Calculations on a (100) surface slab of InNa4Br5 (t_film ≈ 14 Å, surface ∥ parent {310}_cubic) with optB88-vdW yield an ionization energy of 4.3 eV.
Calculations on the (010) surface of Li2TlCl3 [Immm] (10.2 Å film) with LDA yield an ionization energy of 6.9 eV.
Calculations on PdK2F3Br(010) surface [Amm2, no. 38] (19.8 Å slab) with r2SCAN+D3(BJ) yield an ionization energy of 5.0 eV.
Calculations on TiSc2O5(001) surface [Cmcm, no. 63] (5.0 Å slab) with r2SCAN yield an ionization energy of 5.2 eV.
Calculations on a sheet of AsO2 [Pnma] (2 layers) with LDA yield an ionization energy of 8.5 eV.
Calculations on a (100) film of KMnF3 (about 9 Å thick, with Br for the outermost F) with HSE06 yield an ionization energy of 7.2 eV.
Calculations on SnGa2Te(110) surface [I-42d, no. 122] (13.1 Å slab) with r2SCAN yield an ionization energy of 4.6 eV.
Calculations on MgRbSbBr6(11-20) surface [P312, no. 149] (7.1 Å slab) with r2SCAN yield an ionization energy of 7.1 eV.